(101) surface of low cristobalite (SiO₂) carrying 2.4 Me3SiO and 2.4 OH groups per nm², band of the Si-O stretch of OH bonded to Si (mixed with the motion of the slab's own bonds; 4 modes per cell), A_cell = 1.6 nm² by r²SCAN+rVV10 (remark: not checked against measurements; one of several forms of this termination) → infrared intensity (per cell, field normal to the surface) 48 km/mol